Computed values

Cd3Mg3S2Se4 [P3m1, no. 156], neutral Se self-interstitial (Se_i), 36-atom supercell, referenced to the pure elements by LAK (remark: doubtful: it includes the strain energy of another functional's geometry) → defect formation enthalpy ΔH_f 2.0 eV
InMgSc3 [Cmcm, no. 63], (001) facet, t_film = 9.3 Å by r2SCAN → E_vac − E_F 3.6 eV